Simulation summary

r2SCAN meta-GGA gives orthorhombic ScRuSi (r2SCAN cell and atomic positions, with c > a > b) a v$_{F}$ (Fermi-surface average) of 2.94 ×10⁵ m/s.
LAK predicts that LaIr2Si2 (I4/mmm) (r2SCAN structure) has an a-axis ρ₀λ figure of merit in the constant-mean-free-path approximation of 27.3 ×10⁻¹⁶ Ω m², a resistivity–mean free path product for transport along c, constant-λ approximation of 11.8 ×10⁻¹⁶ Ω m² and a resistivity scaling figure of merit ρλ (constant-λ approximation, from orientation-averaged σ) of 19.0 ×10⁻¹⁶ Ω m².
rev-vdW-DF2 predicts that the band of the bend of GeH bonded to three Ge (2 modes per cell) at the reacting site before the step SiH4(g) → SiH3* + H* (at two bonded surface atoms (bare Ge and bare Ge)) on H-terminated Ge(110) (apart from the reaction site) (cell area 1.4 nm²) has an intensity-weighted band center in the harmonic approximation of 546 1/cm.
DD-PBE0 on HSE06 geometries predicts that an interstitial hydrogen atom adjacent to a vacancy on the nitrogen sublattice in alpha-GaN (charge +1, spin 1/2, about Cs symmetry, nucleus: Ga with 1 H at 1.79 Å and 3 N at 1.90 to 1.91 Å, 3.46 Å from the atom with the most spin) (remark: this charge is never the stable one) has a ⁶⁹Ga quadrupolar coupling constant C$_{Q}$ of 55.3 MHz and an integrated spin magnetization in the atom's Voronoi volume of 0.016 electrons.
RPBE//rev-vdW-DF2 gives Ru/Si-terminated CsCl-structured RuSi(110) with adsorbed cyclo[C(CHCH$_{3}$)CHCHCHCH] (remark: the same calculation in rev-vdW-DF2 missed its lab check) an adsorbate binding energy (negative = attractive) of -0.13 eV and an E$_{f}$ (vs. CH$_{4}$(g), H$_{2}$(g)) of 8.90 eV.
transition-state theory on ωB97M-V//r2SCAN+rVV10 predicts that tetrakis(dimethylamido)hafnium adsorbed on a full inhibitor layer of trimethoxy(propyl)silane (bound by Si(nPr)(OMe)3 + H* → SiC5H13O2* + CH4O; 2.5 per nm²), less one molecule per cell, on amorphous HfO$_{2}$ with 6.7×10¹⁴ OH/cm² (1.19 nm² supercell) (remark: not checked against measurements; one patch of a glass that a learned potential made; with estimated vibrations) has an Arrhenius E$_{a}$ for molecular desorption at 250 °C of 0.94 eV, a log10 of the molecular desorption rate constant in s⁻¹ at 150 °C of 7.9, a log10 of the molecular desorption rate constant in s⁻¹ at 250 °C of 10.1 and a log10 of the molecular desorption rate constant in s⁻¹ at 350 °C of 11.5.
r2SCAN+rVV10 on rescaled rev-vdW-DF2 geometries predicts that a substitutional Al impurity at a lattice site 4.6 Å beneath the (10$\bar{1}$0) surface of Ru (remark: the same calculation in rev-vdW-DF2 missed its lab check on pure metals) has a ΔE$_{sub}$ (Al from Al(s), Ru to Ru(s)) of -0.66 eV.
r2SCAN meta-GGA predicts that GaN (wurtzite), Mg content 4.17% and Zr content 4.17% of cation sites (unstressed, one Ga$_{44}$Mg$_{2}$Zr$_{2}$N$_{48}$ SQS, uniform polarity inversion across the flat-layer hexagonal state) (remark: not checked against measurements) has a polarisation switching barrier of 421.2 meV per formula unit, a reaction energy of polarization switching, E$_{final}$ − E$_{initial}$, without dopant rearrangement of 0.8 meV per formula unit and a P$_{s}$ along c (ΔP/2) of 130.2 μC/cm².
HSE06 on r2SCAN geometries predicts that a Zn atom (neighbours O at 1.97, 1.97, 1.99 and 2.01 Å; nearest metal Zn at 2.75 Å; 2.27 Å from the defect) at interstitial H (charge 0; as H on metal; nearest metals Zn at 1.7 Å, In at 2.0 Å, Zn at 2.3 Å, In at 2.8 Å and In at 2.9 Å) in amorphous In-Zn oxide (In:Zn = 1:2) (remark: a learned potential made the glass; the structure isn't a minimum in HSE06; this form is never the stable one in HSE06) has an atomic s spin population ρ$_{s}$ in the PAW sphere of -0.003 electrons, a p-orbital spin population in the atom's PAW sphere of -0.003 electrons and a n$_{d}$↑ − n$_{d}$↓ in the atom's PAW sphere of 0.005 electrons.
harmonic transition-state theory on optB88-vdW//rev-vdW-DF2 predicts that CH$_{3}$C(CH)NH$_{2}$* → CH$_{3}$C(CH)NH* + H* on Al/Ni-terminated NiAl(110) (remark: the same calculation in rev-vdW-DF2 missed its lab check on barriers) has a log10 of the forward rate coefficient in s⁻¹ at 200 °C of 9.2, a log10 of the forward rate coefficient in s⁻¹ at 300 °C of 10.0, a log10 of the forward rate coefficient in s⁻¹ at 400 °C of 10.6 and a base-10 logarithm of the per-site reverse rate constant in s⁻¹ at 300 °C and unit coverages of 4.6.
HSE06 on r2SCAN geometries predicts that an O atom (bonded to 3 In and 1 Zn; 2.96 Å from the defect) at an O vacancy holding two H (charge +2; as one H on metal and a hydroxyl; the missing O was bonded to 2 In and 1 Ga; nearest metals Ga at 1.8 Å, In at 2.4 Å, Zn at 2.9 Å, In at 3.0 Å and In at 3.7 Å) in amorphous phase of InGaZnO$_{4}$ (270 K/ps quench) (remark: such values missed their lab check; a learned potential made the glass) has a ¹⁷O quadrupolar coupling constant C_Q of 2.38 MHz.
RPBE//r2SCAN+rVV10 gives the etch step (*Ge)(*GeH)(*Si)Si(OH) + H2O(g) + H2O(g) → (*Ge)(*GeH)Si(OH)2 + *SiH + H2O(g) (H2O breaking the Si-Si back bond, with a second H2O as the proton's relay) on OH/H-terminated Si$_{0.5}$Ge$_{0.5}$(100) (OH on Si and H on Ge in each dimer, alternating sides of the row) (target Si bound before the step to O at 1.66 Å, another Si at 2.36 Å and two Ge neighbours at 2.40 and 2.47 Å, 2.36 Å bond severed, in-plane cell area 1.22 nm²) (remark: r2SCAN+rVV10 missed its lab check on barriers; one random arrangement of the alloy) an activation energy from the adsorbed state of 2.01 eV, a barrier height relative to the separated reactants of 1.41 eV and a backward barrier from the surface-bound products of 1.39 eV.
GGA-PBEsol gives P42/nmc tetragonal Hf$_{0.5}$Zr$_{0.5}$O$_{2}$, Gd on 12.5% of cation sites, compensating O vacancies on 3.12% of O sites (epitaxially strained to the (001) plane of the polar phase at -2% biaxial strain, in its own lowest-energy orientation, single Hf$_{14}$Zr$_{14}$Gd$_{4}$O$_{62}$ SQS) (remark: not checked against measurements; the tetragonal cell is distorted, and is tetragonal only on average; nearer to cubic than to tetragonal) a shortest pseudocubic lattice parameter of 4.979 angstrom, an intermediate-length cell edge in the pseudocubic setting of 5.152 angstrom and a maximum pseudocubic lattice parameter of 5.184 angstrom.
r2SCAN meta-GGA predicts that the γ-line for a rigid shift of 1/6[11$\bar{2}$] on the (111) plane of BN (F$\bar{4}$3m) (slip between the narrowly spaced planes (glide set), 10×10²⁰ conduction electrons per cubic centimetre) (remark: not checked against measurements) has an unstable stacking-fault energy, relaxed only along the normal of 3458 mJ/m², a normalized displacement at the GSFE curve maximum, with atoms relaxed only normal to the fault plane of 0.5, a maximum restoring stress, relaxation along the plane normal only of 77.02 GPa and a γ-surface energy at the full slip vector, atoms relaxed only perpendicular to the slip plane of 268 mJ/m².
PBE0-D3(BJ)//ωB97X-D3(BJ) predicts that the gas-phase dissociative ionization e⁻ + In(SiCl3)Cl2 → In(SiCl3)Cl⁺ + Cl + 2 e⁻ (remark: not checked against measurements) has a thermochemical threshold at 0 K of 10.82 eV.
harmonic transition-state theory on rev-vdW-DF2 gives the reaction SiBr* → Br* + Si* on Si-terminated Mo3Si(110) (remark: this method missed its lab check on barriers; the saddle is mainly another motion than the bond's breaking) a log10 of the forward rate coefficient in s⁻¹ at 200 °C of 10.6, a log10 of the forward rate coefficient in s⁻¹ at 300 °C of 10.9, a log10 of the forward rate coefficient in s⁻¹ at 400 °C of 11.2 and a base-10 logarithm of the per-site reverse rate constant in s⁻¹ at 300 °C and unit coverages of 8.3.